short-circuited TiN(111)/wz-Al0.67Sc0.33N(0001)/TiN(111) heterostructure with each electrode terminated by its Ti plane, 8 cation planes thick, ordered alloy with zigzag chains of the rarer cation, rock-salt TiN strained to fit the film, single domain, with 1/3 F added for each outermost cation at its top interface, polarized away from the top interface; r²SCAN+rVV10 (remark: not checked against measurements; the electrode is strained by up to 5.6%; an interface reacted; includes any change in the interface's reconstruction); energy change from the stoichiometric interface (relative to F2 at 0 K, uncorrected) -3.75 eV per F added